Simulation summary

* CaAu2Al (P63/mmc): DFT (r2SCAN) volume 20.8 Å^3/atom
* KAgC2 (P42/mmc): DFT (r2SCAN) volume 24.7 Å^3/atom
* YLuCl2Br4 (C2): MGGAC calculated minimum direct band gap 5.099 eV
* sphalerite ZnSe, initialized as B3 (zinc blende): r²SCAN-L formation energy from the elements -0.79 eV per atom [expt.: formation enthalpy = -164.54 kJ/mol (298 K)]
* Ba2HfZrF12 (C222), +0.5% biaxial strain in the (100) plane: DFT-PBEsol volume 14.8 Å^3/atom
* SrSnS3 (Pm-3m): DFT (r2SCAN) density of electronic states g(E) within roughly 0.2 eV on either side of the Fermi level 0.395 states/eV per atom
* Mn2CrSi (I4/mmm): DFT (r2SCAN) (remark: doubtful: it relaxed to a cell whose proportions differ from the given one's by over 8%) total magnetic moment per atom 0.49 μ_B/atom
* YFeIrSi2 (I-4m2), +2% (001) biaxial strain: MACE-MPA-0 (machine-learned potential) volume 16.3 Å^3/atom
* V5Ni (P63/mmc), lattice fixed to that of Ta5Ni: BLYP density of electronic states g(E) within roughly 0.4 eV on either side of the Fermi level 1.795 states/eV per atom, largest local spin magnetic moment μ_spin 0.000 μ_B
* BaPbAu2As2 (P-3m1), +1.6% biaxial strain in the (11-20) plane, other dimensions held: DFT (r2SCAN) calculated band gap 0.00 eV
* Mg4NiRhCo2Sb4 (I222): PET-OMat-S (machine-learned potential) volume 18.9 Å^3/atom
* Co3Sn4 (R-3m): hybrid DFT (HSE06) calculated band gap 0.00 eV
* HfCu2Zn (P4/mmm), lattice fixed to that of TiCu2Zn: DFT-PBEsol (remark: without LO-TO splitting) highest-frequency Γ mode without LO–TO splitting 251 cm^-1
* C6H4BrNO (P21), pressurized to 2 GPa: HSE06+D3(BJ) calculated minimum direct band gap 2.383 eV
* C18H10S2 (P21/c): HSE06+D3(BJ) wavenumber of the lowest-lying optical phonon at the Brillouin zone centre (negative if imaginary) 49.24 cm^-1
* Ga4Al2N3AsP2 (R3): DFT (r2SCAN) volume 15.6 Å^3/atom
* C6H18B3Cl6N3Ge3 (R3c): HSE06+D3(BJ) formation energy from the elements -0.53 eV per atom
* body-centered cubic Ar: SCAN effective mass of electrons 0.61 mₑ [expt.: Ar (solid, Fm-3m): electron mass = 0.45 m_e (from Wannier series of CH3I impurity, impurity exciton spectra)]
* GaAl5P6 (P31m), [11-20] axis strained uniaxially by +0.5%: HSE06@PBE calculated band gap 2.45 eV
* Zn4As (Pm-3m): DFT (r2SCAN) volume 22.8 Å^3/atom
* In2CoSn (F-43m): hybrid DFT (HSE06) calculated band gap 0.00 eV
* CaCuFeGe2 (I-4m2): DFT-PBEsol (remark: not the ground state) a-axis lattice constant 4.055 angstrom, unit-cell parameter c 10.24 angstrom, calculated density 6.012 g cm⁻³, mean nearest-neighbour distance 2.543 angstrom, distance from calcium to the closest atom in its first coordination shell 3.143 angstrom, largest Ca–ligand distance in the first coordination shell 3.265 angstrom
* Zr2FeIr2CoGa2 (P-4m2): DFT (LDA) formation energy from the elements -0.61 eV per atom
* Gd4Fe3CoSi4 (I-42m): DFT-PBEsol density of electronic states g(E) within roughly 0.4 eV on either side of the Fermi level 0.839 states/eV per atom, degree of spin polarisation around E_F -2.85 %, largest local spin magnetic moment μ_spin 6.852 μ_B